Computed values

MgZn2S3 (space group P3m1); HSE06; lowest zone-centre optic mode frequency (negative when imaginary) 40.50 cm^-1
Hf2ScCu3Al6 (space group C2/m); HSE06; calculated band-gap energy 0.00 eV
MgCaAuAg (space group F-43m); PET-OMat-S (machine-learned potential); incompressibility 50 GPa
Y3PdHg2 (space group P-3m1); OFR2; ΔHf -0.65 eV/atom